Simulation summary

When Al on Hf's site next to Ta on Hf's site in HfZrO4 (Pc) (polar orthorhombic phase, Hf and Zr in alternate (001) planes, charge -1, spin 1/2, about C1 symmetry, nucleus: O with 1 Ta at 2.11 Å, 2 Zr at 2.13 to 2.27 Å and 1 Hf at 2.27 Å, 2.11 Å from the atom with the most spin) is calculated with HSE06, the principal ¹⁷O hyperfine value (smallest in size) is 4.50 MHz, the principal ¹⁷O hyperfine value (middle in size) is 5.42 MHz, the principal ¹⁷O hyperfine value (largest in size) is -5.48 MHz and the core-polarization part of the isotropic ¹⁷O hyperfine coupling is 1.19 MHz. When C on O's site next to interstitial Li in monoclinic HfO2 (P21/c) (charge 0, spin 1/2, on the O site with 4 Hf at a mean 2.20 Å, about C1 symmetry, nucleus: O with 3 Hf at 2.07 to 2.17 Å and 1 Li at 2.08 Å, 2.79 Å from the atom with the most spin) is calculated with HSE06, the principal ¹⁷O hyperfine value (smallest in size) is -5.29 MHz, the principal ¹⁷O hyperfine value (middle in size) is -5.42 MHz, the principal ¹⁷O hyperfine value (largest in size) is -14.7 MHz and the core-polarization part of the isotropic ¹⁷O hyperfine coupling is 2.25 MHz.